First-principles data

Task: estimate the HSE06 ΔSCF on r2SCAN+rVV10 geometries result for a C atom (in C2H6Ga; bonded to 3 H and Ga; one of 2 alike) of reacted GaMe3 (split into C2H6Ga (on Ge) and CH3 (on Si)) on bare Si0.5Ge0.5(100), with buckled dimers (p(2×2)) (coverage 0.82 per nm²) (remark: not checked against measurements; one random arrangement of the alloy; other products may be lower).
Answer: C 1s core-level shift relative to C bonded to 3 H and Ga in gas-phase GaMe3 -0.83 eV

Q: What does PBEsol ΔSCF on r2SCAN+rVV10 geometries give for a C atom (bonded to H and 2 C; one of 3 alike) of intact adsorbed pyridine on clean InP(110) (surface coverage 0.68 nm⁻²) (remark: not checked against measurements; less sure, as electrons probably drifted into a level that the hole pulls down)?
A: The C 1s XPS binding-energy shift relative to C bonded to H and 2 C in pyridine vapour, averaged over 3 such atoms is -0.51 eV.